a 4-atom Fe cluster on monolayer MoTe2, lowest form found, unreacted with the surface
functional: HSE06+D3(BJ)//r2SCAN+rVV10
remark: the same calculation in r2SCAN+rVV10 missed its lab check; an atom lies within the surface; includes the cost of raising sunken adatoms to the surface; rests on an intact structure that is metastable against reacting with the surface; the program warned about an electronic state; the flat form isn't level
binding energy per atom against isolated adatoms (positive if bound): -0.83 eV

a-InZnO (In:Zn = 1:2), metal with a share of the trapped electrons at an O vacancy (charge 0)
functional: HSE06 on r2SCAN geometries
remark: such values missed their lab check, which had only other elements; a learned potential made the glass; some sites may ionize in a larger cell; some sites aren't minima in HSE06; some sites include a lasting rearrangement of the glass
size of the quadrupole coupling C_Q of ¹¹⁵In (mean over 21 sites where that is In): 250 MHz
size of the quadrupole coupling C_Q of ¹¹⁵In (lowest of 21 sites where that is In): 56 MHz
size of the quadrupole coupling C_Q of ¹¹⁵In (highest of 21 sites where that is In): 485 MHz
scatter (1σ) of the size of the quadrupole coupling C_Q of ¹¹⁵In (over 21 sites where that is In): 109 MHz
size of the quadrupole coupling C_Q of ¹¹⁵In (mean over the 6 sites where it's bonded to 3 O): 319 MHz
size of the quadrupole coupling C_Q of ¹¹⁵In (mean over the 10 sites where it's bonded to 4 O): 255 MHz

reaction Ru(cymene)(chd)* → Ru(cymene)* + chd* on Ru(0001) precovered with 5.0 O per nm², 1.59 nm² cell, chd: 1,3-cyclohexadiene, cymene: p-cymene
functional: r2SCAN+rVV10//rev-vdW-DF2
remark: the same calculation in rev-vdW-DF2 missed its lab check on clean surfaces' barriers; the barrier may be too high, as the path starts above the reactants' lowest state; the path may rise further; any barrier to entering the layer is left out; only an estimate, as no saddle converged
energy of the transition state relative to the gas-phase reactant: -0.36 eV

O_i point defect near the interface of a-SiO2 on a-InGaZnO4, depth of 1.8 Å in amorphous SiO2 from interface 1, 2 Si neighbor(s) in charge state +2, 2 Si neighbor(s) in charge state -2
functional: hybrid DFT (HSE06)
remark: one site in one model; a metastable level; this method missed its lab check; includes rebonding
mass-weighted displacement ΔQ between the charge states (0/-1): 9.7 amu^½ Å

shorted FeCAP made of (001)-oriented Pca21 ZrO2 and W(110) electrodes, 8 cation planes thick, bcc W strained to fit the film, abrupt single-domain model, polarization counted from cubic fluorite, with 1 O added for each outermost cation at its top interface, polarized toward the top interface
functional: PBEsol with a finer k-mesh on r2SCAN+rVV10 geometries
remark: the same calculation in HSE06 missed its lab check
electron barrier (interface that the polarization points away from): 1.27 eV
electron barrier (interface that the polarization points toward): 1.07 eV
hole barrier (interface that the polarization points away from): 2.57 eV
hole barrier (interface that the polarization points toward): 2.77 eV

titanium monocarbide (Fm-3m, no. 225), interstitial phosphorus, P kicks out one C and occupies its site, PH3 and H2 partial pressures of 1 bar each, neglecting compound formation
functional: PBEsol on rescaled r2SCAN geometries
remark: not checked against measurements; the lowest interstitial has a host atom off its site, which may take a high barrier to reach; in the undisturbed crystal it would dissolve less, bind to vacancies more strongly and perhaps move faster
log10 of the solubility in P atoms per host atom (100 °C): -47.9
log10 of the solubility in P atoms per host atom (400 °C): -25.9
log10 of the solubility in P atoms per host atom (800 °C): -15.6

gaseous Ga(iPr)2, name: diisopropylgallium
functional: binary-encounter-Bethe (BEB) theory on Hartree-Fock orbitals with an ωB97M-V threshold
remark: this method missed its lab check
peak total electron-impact ionization cross section: 19.9 Å²

N vacancy near the Si3N4/GaN interface, polar faces of GaN, depth 1.8 Å in a-Si3N4 from interface 2 with the N face (000-1) of GaN, site with 3 Si neighbours
functional: hybrid DFT (HSE06)
remark: one site in one model
net spin moment (charge state +3): 0.00 μB
shortest distance across the vacancy, Si-Si (charge state +3): 4.62 Å

Zn at the coincidence interface of Cu(111) with N-terminated wurtzite AlN(000-1), one solute atom per 0.72 nm², matched at 13:9 surface cells, rotated by 13.9°, AlN strained by -2.2% and -2.2%
functional: DFT (PBEsol)
remark: the same calculation in r2SCAN missed its lab check; an idealized interface, with no sites tried inside the AlN; the cell's two interfaces act on each other across the thin layer; the conductor would break within itself first; the fracture surfaces are metastable; includes a transfer of charge that parted faces wouldn't have
Rice-Wang change in the work of separation per solute atom (negative if embrittling) (solute on the AlN fracture surface): -1.86 eV

rutile titania, vanadium-on-titanium substitution, charge -1, spin 1, about D2h symmetry, nucleus: O with 2 Ti at 1.91 to 1.93 Å and 1 V at 2.00 Å, 2.0 Å from the atom with the most spin, mean of 2 alike
functional: PBEsol on HSE06 geometries
isotropic ¹⁷O hyperfine coupling a: 3.01 MHz
axial ¹⁷O hyperfine coupling b (A∥ = a + 2b): 1.19 MHz
quadrupole coupling eQVzz/h of ¹⁷O: -1.48 MHz
net spin on the atom (in its Voronoi cell): 0.003 electrons

Mg-substituted BeO in the layered hexagonal phase, kept flat, with Mg at 41.7% cation-site occupancy, fully relaxed Be28Mg20O48 supercell, one special quasi-random structure
functional: DFT (LDA)
remark: the same calculation in HSE06 missed its lab check
calculated band gap (counting any defect levels): 4.30 eV

interstitial H in amorphous In-Ge oxide (In:Ge = 5:1), 155-atom sample no. 2, Fermi level at the conduction band minimum, against ½H2
functional: DD-PBE0
remark: a learned potential made the glass; the activation energy is too high, to judge by measurements on In-Ga-Zn oxides; corrected for the glass's own relaxation
lowest formation energy plus long-range migration barrier (charge +1): -0.09 eV

regular Hf atom (as a self-trapping site) near the interface of HfO2/SiO2 on Si(110), 0.5 Å into amorphous SiO2 from interface 3 (second SiO2/HfO2 interface), site bonded to 5 O
functional: DFT (r2SCAN)
remark: one site in one model; shallow levels aren't counted
stable charge across the gap of Si: 0.00 e

bare, unpassivated (-111) surface of the monoclinic polymorph of ZrO2, C atom (bonded to 2 H, O and C; one of 4 alike) of intact adsorbed Si(OEt)4, areal coverage of 0.75 per square nanometer
functional: PBEsol ΔSCF on r2SCAN+rVV10 geometries
remark: not checked against measurements
core-level C 1s binding-energy shift (relative to C bonded to 2 H, O and C in gaseous Si(OEt)4): -0.37 eV

Si-Si scission by HF(aq) (Si model cluster: Si(OH)3-SiF3), with 3 extra explicit water molecules and 1 M etchant, via an associative route
functional: ωB97M-V/C-PCM//B3LYP-D4
remark: this method missed its lab check
Gibbs energy barrier at 25 °C (largest rise from the reactants or any minimum reached first): 47.0 kJ/mol
log10 of the Eyring rate per bond in s⁻¹ (25 °C, 1 mol/L of etchant): 4.6

Ru-Al compound Ru2Al3 (I4/mmm, no. 139), zinc diffusion by exchange with a vacancy, substitutional on the Al site, paired with V_Al
functional: DFT (r2SCAN)
Bader charge of Zn (in the lowest state): 0.04 e
magnetic moment of Zn (in the lowest state): 0 μB
relaxation volume (in the lowest state): -6.7 Å³
shortest Zn-Ru distance (in the lowest state): 2.58 Å
shortest Zn-Al distance (in the lowest state): 2.61 Å

rearranged amorphous Si3N4 with NH2 and NH groups, one impact of a neutral 25 eV O atom, incident at 90° to the surface plane, undeflected path 1.12 Å from N and 0.41 Å from Si, respectively 4.2 and 5.2 Å beneath the highest host atom, depth positive below that atom, target temperature 0 K
functional: r2SCAN molecular dynamics
remark: one trajectory, not a mean; a learned potential made the glass
gain in potential energy (at 22.2 fs): -0.91 eV
gain in potential energy (at 25.7 fs): -0.40 eV
gain in potential energy (at 31.1 fs): 11.46 eV
gain in potential energy (at 37 fs): 5.01 eV
gain in potential energy (at 65.2 fs): 12.64 eV
gain in potential energy (at 123.9 fs): 9.73 eV

wurtzite gallium(III) nitride (P6_3mc, no. 186), complex formed by a native nitrogen interstitial and a silicon-on-gallium substitution, charge +1, Cs symmetry, local vibrational mode: the 3rd highest of 11, mainly a stretch of N-Si
functional: RPBE at r2SCAN's lattice
harmonic wavenumber: 826 cm-1

reaction SiIN(C(CH3)(NCH(CH3)2))(CH(CH3)2)* → iPr-amd* + SiI* on Ni/Si-terminated NiSi(010) (axes b < a < c), iPr-amd: N,N'-diisopropylacetamidinate
functional: optB88-vdW//rev-vdW-DF2
remark: the same calculation in rev-vdW-DF2 missed its lab check; the surface itself rearranges; only an estimate, as no saddle converged
activation barrier from the adsorbed reactant: 0.24 eV

hexagonal germania, hafnium-on-germanium substitution, charge +1, spin 1/2, about C1 symmetry, nucleus: Ge with 4 O at 1.72 to 1.74 Å, 4.33 Å from the atom with the most spin
functional: PBEsol on HSE06 geometries
net spin on the atom (in its Voronoi cell): -0.001 electrons

interstitially incorporated C close to where the SiO2 film meets the 4H-SiC(1-100) substrate, interface 2, 0.6 Å into a-SiO2, bonds to 1 C + 1 O (q = +2) and to 1 C + 2 Si (q = -2)
functional: DFT (r2SCAN)
remark: one site in one model; shallow levels aren't counted
stable charge with the Fermi level at the VBM of 4H-SiC: 2 e
stable charge with the Fermi level at the CBM of 4H-SiC: -1 e

Si0.5Ge0.5(100)-(2×1), with one Cl on each dimer atom, F atom (bonded to Si of the surface; F-surface Si 1.61 Å) of reacted F2 (split into 2 × F (on Si)), coverage 0.82 per nm²
functional: PBEsol ΔSCF on r2SCAN+rVV10 geometries
remark: not checked against measurements; one random arrangement of the alloy; other products may be lower
core-level F 1s binding-energy shift (relative to F bonded to F in gaseous F2): -5.76 eV

B at the Σ3 (112)[1-10] symmetric tilt grain boundary in fcc Cu, interstitial, 6.39 solute atoms per nm²
functional: PBEsol + Landauer transport
remark: the same calculation in r2SCAN missed its lab check on pure metals' clean boundaries; the solute changed the boundary's structure; may not be converged
specific resistance added to the clean boundary's: 0.205 fΩ m²
specific resistance: 0.309 fΩ m²
mean electron reflection probability: 25.8 %
Landauer conductance per area: 0.8372 ×10¹⁵ S/m²

I-adsorbed Au(100) (θ = 0.7 I/nm², initially adsorbate-free surface), 1.34 nm² supercell
functional: r2SCAN+rVV10
remark: this method missed its lab check on level shifts
work function: 5.16 eV
change in work function from the unmodified surface: 0.04 eV

4-layer GaSe stack in AbbA BccB CbbC AccA stacking order, atomic planes listed from the bottom, A/B/C for anions and a/b/c for cations
functional: rev-vdW-DF2
remark: not checked against measurements
mean electrostatic potential at layer 2's atoms minus layer 1's (from the bottom): -13.4 mV
mean electrostatic potential at layer 3's atoms minus layer 2's (from the bottom): 0.0 mV
mean electrostatic potential at layer 4's atoms minus layer 3's (from the bottom): 13.4 mV

F on O's site in amorphous In-Zn oxide (In:Zn = 1:5), at an O site originally bonded to Zn at 2.00 Å, Zn at 2.11 Å, In at 2.15 Å, In at 2.21 Å
functional: HISS
remark: a learned potential made the glass; not checked against measurements; one site in one model
Fermi level, counted upwards from the conduction band minimum, at which the ion takes two electrons and parts into a neutral O vacancy and a distant ion (charge +1): 0.30 eV

BeO (wurtzite), Zn content 50% of cation sites, zero stress, single Be24Zn24O48 SQS, homogeneous polarization switching via the nonpolar h-BN-like phase
functional: DFT (r2SCAN)
remark: not checked against measurements
switching barrier: 235.7 meV per formula unit
energy of the reversed state relative to the start, with the dopants left in place: 10.6 meV per formula unit

Sb-doped Si3Ge (P-4m2, 1.04% of Si sites substituted, 3.8×10²⁰ cm⁻³), ordered alloy, charge-neutral dopants repeated periodically, Si_2Ge_2-coordinated site, cell at the pristine-host r2SCAN lattice, site symmetry mm2 (C2v), spin-orbit omitted
functional: HSE06 on r2SCAN geometries
remark: not checked against measurements; another form is close in energy, and other methods may prefer it
Fermi level above the conduction band edge (undoped host with as many electrons in rigid bands): 0.297 eV
density of states at the Fermi level (undoped host with as many electrons in rigid bands): 3e+21 per eV per cm³

gas-phase formation of Co(SiCl3)(CO)3 and SiCl3CH2CHCH2 from Co(CH2CHCH2)(CO)3 and Si2Cl6 by silylation
functional: ωB97X-D3(BJ)
Co-C distance (reacting bond in the first reactant): 1.99 Å
Co-C Mayer bond order (reacting bond in the first reactant): 1.93
Hirshfeld charge on the Co in the first reactant: -0.02 e
Si-Si distance (reacting bond in the second reactant): 2.31 Å
Si-Si Mayer bond order (reacting bond in the second reactant): 0.90
Hirshfeld charge on the Si at the reaction site in the second reactant: 0.24 e

transition state in the aqueous oxidation of the Ge-Ge bond of GeH2(GeH3)-GeH3 (a cluster model of germanium) by H2O2, 3 further explicit waters, etchant at 1 mol/L, one-step oxidation; at this point: 2 Ge-O bonds form, Ge-Ge breaks and O-O breaks
functional: ωB97M-V/SMD//B3LYP-D4
Ge-Ge Wiberg bond order (bond to the leaving group): 0.79
intrinsic atomic orbital charge on the central Ge: 0.15 e
intrinsic atomic orbital charge on the leaving Ge: 0.41 e
Ge-O Wiberg bond order (forming bond): 0.17

bare Al(111) substrate, ordered monolayer of the amine C8H19N (R-NH2 → RNH2*, R = octyl), areal density 3.63 nm⁻², 1-molecule supercell
functional: rev-vdW-DF2
remark: not checked against measurements; a thicker slab binds a little more weakly
reaction energy per molecule (from the uncoated surface and the gas, negative if favourable): -1.32 eV
reaction energy per area (from the uncoated surface and the gas, negative if favourable): -4.8 eV/nm²

CoSi2 film grown by thermal ALD from successive CoH(PF3)4, Si2Cl6 and H2 exposures, in that order, on Co/Si-terminated CoSi2(110), doses: 10 Pa for 2 s then 100 Pa for 10 s then 100 Pa for 10 s, with 5 s purges
functional: a mean-field microkinetic model on r2SCAN+rVV10//rev-vdW-DF2 (worse than guessing on published processes)
remark: this model missed its lab check; growth from the precursor alone may be false; some by-products' volatility is assumed; no growth of CoSi2; that may be false, as this functional puts deposition too far uphill
net Co growth per cycle (100 °C): 0.00 atoms/nm²
net Si growth per cycle (100 °C): 0.00 atoms/nm²
net Co growth per cycle (200 °C): 0.00 atoms/nm²
net Si growth per cycle (200 °C): 0.00 atoms/nm²
net Co growth per cycle (400 °C): 0.00 atoms/nm²
net Si growth per cycle (400 °C): 0.00 atoms/nm²